Computed values

formula	symmetry	case	theory	remark	result
BaMgSiS4	P21/m	neutral S vacancy (site 1 of 3), 28-atom cell, from the pure elements	r2SCAN meta-GGA	-	defect formation energy 2.5 eV
ZrSn3Se8	P2/m	sheet, 2 layers	OFR2	-	IP 6.1 eV
MgIn3Sn2	Cmmm	(010) surface, 21.4 Å film	HISS	-	workfunction 4.2 eV
Ta-W-Mo compound Ta₂WMo₆	No. 12	(110)-oriented surface, thickness t = 8.4 Å	HSE06 hybrid DFT	-	density of states within about 0.2 eV of the Fermi energy 0.589 states/eV per atom
Ba-Pt-In compound BaPt₂In	No. 194	-	MACE-MPA-0 (machine-learned potential)	-	bulk modulus K 61 GPa
LaFe2PN	Cmcm	Se substituting for P, 1 in 6	GGA-PBEsol	doubtful: the cells may be in different spin or electronic states, so their differences needn't come from the stated change	total spin magnetic moment of the cell 0.518 Bohr magnetons
titanium molybdenum nitride TiMoN	No. 129	-	r2SCAN meta-GGA	-	mean atomic volume 12 A^3/atom
scandium gallium aluminum nitride Sc₂GaAl₂N₅	No. 44	neutral Ga-site vacancy (V_{Ga}), periodic cell with 50 atoms	HISS	-	theoretical E_gap (HOMO-LUMO) 0.871 eV; total spin magnetic moment of the cell 3 Bohr magnetons; highest spin moment of any atom 0.686 Bohr magnetons
As₃MgSbSr₄Zn	No. 8	-	M06-SX	-	theoretical VBM–CBM gap 1.1 eV
Nb-Mo-Ag-Al compound NbMoAg₂Al₄	No. 25	Cu substitutional on Ag (Cu_{Ag}) (next to 2 Ag, 6 Al, 2 Mo and 2 Nb), 1-in-8 replacement	GGA-PBEsol	-	density of states within about 0.4 eV of the Fermi energy 0.645 states/eV per atom
W-Pt compound WPt₁₂	No. 204	(001)-oriented surface, thickness t = 11.1 Å	r2SCAN+D3(BJ)	-	density of states within about 0.2 eV of the Fermi energy 1.137 states/eV per atom
tantalum arsenide	No. 109	Zr substitutional on Ta (Zr_{Ta}), 1-in-18 replacement	HSE06 hybrid DFT	doubtful	energy of substitution -1.1 eV
copper(II) tetracyanoborate	No. 12	-	r2SCAN+D3(BJ)	-	net spin moment 0.1 μB/atom
RhSnTe	P21/c	(100) surface, 11.8 Å film	HSE06 hybrid DFT	-	theoretical VBM–CBM gap 0.3 eV
CaPt3B	P-6m2	neutral O interstitial, 30-atom cell, from the pure elements	HSE06 hybrid DFT	doubtful: it includes the strain energy of another functional's geometry	defect formation energy -0.2 eV
HfIr2In	I4/mmm	(100) surface, 8.6 Å film	GGA-PBEsol	-	density of states within about 0.2 eV of the Fermi energy 0.520 states/eV per atom
CGe₃	No. 44	-	r2SCAN meta-GGA	-	heat of formation 0.4 eV per atom
molybdenum boride Mo₃B₂	No. 127	Pt substitutional on Mo (Pt_{Mo}) (12-fold site), 1-in-18 replacement	GGA-PBEsol	doubtful	energy of substitution 0.0 eV
Ba-Sr-Ca compound Ba₄Sr₂Ca₃	No. 12	-	GGA-PBEsol	-	bulk modulus K 12 GPa
Nb-W compound NbW₃	No. 225	(110)-oriented surface, thickness t = 6.7 Å	HSE06 hybrid DFT	-	density of states within about 0.2 eV of the Fermi energy 0.807 states/eV per atom
TaNb2Si2	P4/mbm	(100) surface, 13.4 Å film	optB88-vdW	-	density of states within about 0.2 eV of the Fermi energy 0.584 states/eV per atom
ordered Rb₀.₆Li₀.₄I(010) slab	No. 71	thickness t = 9.1 Å	HSE06 hybrid DFT	-	IP 5.9 eV
BaCuCrTe3	P21/m	(010) surface, 10.5 Å film	r2SCAN+rVV10	-	net spin moment 0.5 μB/atom
ordered WSe₀.₅Te₁.₅	No. 8	-	r2SCAN+rVV10	-	heat of formation -0.2 eV per atom
Pd-Au-In compound Pd₃Au₁₂In	No. 123	Fe substitutional on Pd (Fe_{Pd}) (site 1 of 2), 1-in-6 replacement	r2SCAN meta-GGA	-	energy of substitution 1.0 eV
Cd4ZnS5	-	(010) film, about 10 Å thick ({110} on the underlying cubic axes), with O for the outermost S	HSE06 hybrid DFT	-	theoretical VBM–CBM gap 2.1 eV
lead(IV) oxide(110) slab	No. 12	thickness t = 8.8 Å	MACE-MPA-0 (machine-learned potential)	-	E_surf 1.0 J/m²
vanadium thallium fluoride VTl₂F₄	No. 139	-	r2SCAN meta-GGA	-	density of states within about 0.4 eV of the Fermi energy 0.380 states/eV per atom; spin polarization near EF 69.56 %; highest spin moment of any atom 2.536 Bohr magnetons
mercury thallium sulfide HgTl₄S₂	No. 2	-	GGA-PBEsol	doubtful: it relaxed to a cell whose proportions differ from the given one's by over 8%	isotropic shear modulus μ (Hill approximation) 6.30 GPa; Young's modulus (Voigt–Reuss–Hill average) 16.29 GPa; Poisson's ratio νH in the Hill approximation 0.293; speed of sound (longitudinal, polycrystalline) 1.600 km s⁻¹; vt (polycrystal) 0.866 km s⁻¹; Debye temperature from elastic constants 92.01 K
MnPd10	C2/m	(001) surface, 17.7 Å film	GGA-PBEsol	-	density of states within about 0.2 eV of the Fermi energy 1.628 states/eV per atom; spin polarization near EF 8.96 %; highest spin moment of any atom 3.879 Bohr magnetons
V-Au compound VAu₃	No. 194	(101̄0)-oriented surface, thickness t = 9.9 Å	DFT-LDA	not the ground state	workfunction 5.2 eV
Al₃GaN₃Sb	-	2D sheet	r2SCAN meta-GGA	doubtful	workfunction 4.6 eV